{"compound": "α-cristobalite SiO2(101) with 4.9 single silanols per nm²", "system": "etch step (*O)3SiF + H2O(g) → (*O)2SiF(OH) + *OH (H2O breaking the Si-O back bond; biaxially strained by +4%), 1.76 nm² cell", "method": "RPBE//r2SCAN+rVV10", "remark": "r2SCAN+rVV10 missed its lab check on barriers; a higher saddle may lie on the way; the reference surface relaxed to a lower form", "E_a (from the adsorbed state) [eV]": 1.82, "barrier height relative to the separated reactants [eV]": 1.42, "ΔE‡_rev [eV]": 0.72}
{"compound": "otherwise clean Ge(001)-(2×1) surface", "system": "reaction SnH3* → SnH2* + H* (decomposition of an adsorbed fragment; the group's H moves to a surface Ge atom that is bonded to its site, and its Sn atom bonds to a surface Ge atom that is bonded to its site) at neighbouring atoms of two dimers in one row (Ge-SnH3 and Ge-H), 2.56 nm² cell", "method": "HSE06-D3(BJ)//r2SCAN+rVV10", "remark": "r2SCAN+rVV10 missed its lab check on barriers; a state with two lone dangling bonds may have a lower, spin-polarized form", "E_act [eV]": 0.30, "backward reaction barrier [eV]": 0.47}